With ωB97X-D3(BJ), we obtain for gas-phase ligand exchange between Zn(CH₃)₂ and Si₂H₆ to form ZnH(CH₃) and CH₃SiH₂SiH₃ a length of the reacting Zn–C bond in the first reactant of 1.94 Å, a Mayer bond order of the first reactant's reacting zinc–carbon bond of 1.01, a net charge on the Zn atom in reactant 1 by Hirshfeld partitioning of 0.48 e, a length of the reacting Si–H bond in the second reactant of 1.49 Å, a Mayer bond order (MBO) of the reactive Si–H bond in the second reactant of 0.95 and a Hirshfeld partial charge on Si at the reaction site of the second reactant of 0.2 e.
Calculations on gas-phase ligand exchange between Zn(CH₃)₂ and BH₃ to form ZnH(CH₃) and BH₂CH₃ with ωB97X-D3(BJ) yield a length of the reacting Zn–C bond in the first reactant of 1.94 Å, a Mayer bond order of the first reactant's reacting zinc–carbon bond of 1.01, a net charge on the Zn atom in reactant 1 by Hirshfeld partitioning of 0.48 e, a length of the reacting B–H bond in the second reactant of 1.20 Å, a Mayer bond order (MBO) of the reactive B–H bond in the second reactant of 0.98 and a Hirshfeld charge of the boron atom in the second reactant of 0.18 e.
Calculations on gaseous ZnMe(NEt2)⁺ (doublet, cation of: (diethylamido)(methyl)zinc) with ωB97X-D3(BJ) yield a center-to-ligand Zn-C separation of 1.914 Å, a Zn-N internuclear distance of 1.951 Å and a θ(C–Zn–N) of 180 °.
Calculations on gaseous ZnMe2(PMe3) with PBE0-D3(BJ) yield a distance from the central Zn to the ligand C atom of 1.954 Å, a distance from the central Zn to the ligand P atom of 2.676 Å, an IAO net atomic charge on the central zinc atom of 1.22 e and a Bader partial charge on the Zn centre of 0.81 e.
Calculations on gaseous ZnMe(O2CH) with PBE0-D3(BJ) yield a distance from the central Zn to the ligand C atom of 1.919 Å, a distance from the central Zn to the ligand O atom of 2.051 Å, an IAO net atomic charge on the central zinc atom of 1.29 e and a Bader partial charge on the Zn centre of 1.04 e.
With ωB97X-D3(BJ), we obtain for the product complex of the gas-phase ligand exchange Zn(C2H5)2 + AlI3 → Zn(C2H5)I + Al(C2H5)I2 (singlet) a distance between the Zn and C atoms whose bond is broken in the reaction of 4.80 Å, a Zn–C Mayer BO (bond cleaved in the reaction) of 0.00, a distance between the Al and I atoms whose bond is broken in the reaction of 2.57 Å, an Al–I Mayer BO (bond cleaved in the reaction) of 0.78, a d(Zn–I) for the bond formed by the reaction of 2.73 Å and a Zn–I Mayer BO (bond made in the reaction) of 0.51.
Calculations on gaseous ZnMe(CH2SiMe3) (name: methyl(trimethylsilylmethyl)zinc) with ωB97X-D3(BJ) yield a center-to-ligand Zn-C separation of 1.943 Å and a C–Zn–C angle of 178 °.
Calculations on gaseous [Zn(iPr)2]2 with PBE0-D3(BJ) yield a distance from the central Zn to the ligand C atom of 1.966 Å, an IAO net atomic charge on the central zinc atom of 1.11 e, a Bader partial charge on the Zn centre of 0.78 e and a separation of the two central atoms of 2.872 Å.